Calculated properties

InP (F-43m) with Be on 3.7% of the In sites (7.3×10²⁰ cm⁻³), periodic array of neutral dopants, at the undoped r2SCAN+rVV10 lattice, no spin-orbit coupling / TASK on r²SCAN geometries (remark: the same calculation in HSE06 missed its lab check) / theoretical doped-minus-undoped band gap difference using the host-like band edges 0.008 eV
rhodium (111) substrate carrying an adsorbed layer of atomic bromine, simulation cell of 1.01 nm² in the surface plane / RPBE//rev-vdW-DF2 / average formation energy per adsorbate at a coverage of 1.0 nm⁻², relative to gas-phase Br2 -1.61 eV / average formation energy per adsorbate at a coverage of 3.0 nm⁻², relative to gas-phase Br2 -1.58 eV / average formation energy per adsorbate at a coverage of 4.0 nm⁻², relative to gas-phase Br2 -1.57 eV / average formation energy per adsorbate at a coverage of 5.0 nm⁻², relative to gas-phase Br2 -1.49 eV / average formation energy per adsorbate at a coverage of 6.0 nm⁻², relative to gas-phase Br2 -1.40 eV / average formation energy per adsorbate at a coverage of 7.0 nm⁻², relative to gas-phase Br2 -1.32 eV
bixbyite In2O3 [Ia-3], N on O's site next to a vacancy of In, charge +4, C1 symmetry / HSE06 at r²SCAN's lattice (remark: further local modes may be missing) / interatomic distance d_N–O from the defect N, averaged over 2 adjacent O atoms 1.223 angstrom
a free-standing (100) film of 6 cation layers cut from polar orthorhombic (Pca21) HfO2, polar axis c, 2×1 cell, bare / r²SCAN+rVV10 (remark: not checked against measurements) / polar displacement ratio u_mid/u_bulk (mid-film component along u_bulk) 85 % / magnitude of the in-plane cation off-centering relative to the anions at the slab center 0.245 angstrom / out-of-plane polar displacement of cations relative to anions at the film centre (magnitude) 0.000 angstrom
rebonded SB steps on clean Si(001)-(2×1), reaction SiH3Cl(g) → SiH2Cl* + H* (dissociative adsorption) at the two atoms of the upper terrace's last dimer (bare Si and bare Si), 4.73 nm² slab cell / HSE06-D3(BJ)//r²SCAN+rVV10 (remark: r2SCAN+rVV10 missed its lab check on barriers; the steps were kept buckled, though a level form with spins is lower in some methods) / forward reaction barrier from the adsorbed state 0.09 eV / saddle-point energy relative to the separated reactants -0.43 eV / barrier for the reverse reaction 1.87 eV / energetic span δE, max(Ej − Ei) with state j after state i 0.09 eV
Ca-doped tetragonal (P42/nmc) Hf0.5Zr0.5O2 with Ca on 3.12% of cation sites and compensating vacancies on 1.56% of O sites, coherent with the (111) plane of the polar phase at -3% biaxial strain, in its own most stable orientation, one SQS supercell (Zr16Hf15CaO63) / DFT-LDA (remark: not checked against measurements; the tetragonal cell is distorted, and is tetragonal only on average) / shortest pseudocubic lattice parameter 5.076 angstrom / intermediate axis length of the pseudocubic unit cell 5.085 angstrom / longest cell edge in the pseudocubic setting 5.192 angstrom
the reaction NH3* → NH2* + H* on Mo(110) precovered with 1.1 PhEt per nm², 1.75 nm² cell, PhEt: ethylbenzene / harmonic transition-state theory on RPBE//rev-vdW-DF2 (remark: any barrier to entering the layer is left out) / log10 of the unblocked reaction probability per gas-surface encounter at 300 °C (no blocking by the layer) -5.4
amorphous SiO2 with 4.1 OH/nm², SnCl4 adsorbed, lateral cell area: 1.45 nm² / r²SCAN+rVV10 (remark: not checked against measurements; one patch of a glass that a learned potential made; the slab has a lower form) / E_ads of the molecule (negative = bound) -0.70 eV
tetragonal rutile SnO2, N_O, charge +1, spin 1, about Cs symmetry, nucleus: Sn with 5 O at 1.99 to 2.06 Å and 1 N at 2.43 Å, 2.43 Å from the atom with the most spin / r²SCAN on HSE06 geometries (remark: this charge is never the stable one) / N↑ − N↓ in the atom's Voronoi cell 0.003 electrons
A-type La2O3, C_O, charge -1, spin 1/2, on the O site with 6 La at a mean 2.73 Å, about D3d symmetry, nucleus: O with 4 La at 2.35 to 2.39 Å, 3.2 Å from the atom with the most spin, mean of 6 alike / PBEsol on HSE06 geometries / isotropic hyperfine parameter a for ¹⁷O -0.38 MHz / axial component of the ¹⁷O hyperfine tensor, (A∥ − A_iso)/2 -0.94 MHz / ¹⁷O quadrupole coupling constant 0.14 MHz / N↑ − N↓ in the atom's Voronoi cell 0.009 electrons
HCN* dissociation to CN* + H* on the CoAl(110) surface exposing both Al and Co / RPBE//rev-vdW-DF2 (remark: not checked against measurements) / reaction energy E_rxn, non-interacting separate adsorbates -0.11 eV
the gas-phase dissociative ionization e⁻ + Ti(OMe)2 → Ti(OMe) + OCH3⁺ (rearranged) + 2 e⁻ / B2GP-PLYP-D3(BJ)//ωB97X-D3(BJ) (remark: not checked against measurements; a ground state's spin is unsure) / reaction threshold energy from thermochemistry at 0 K 12.30 eV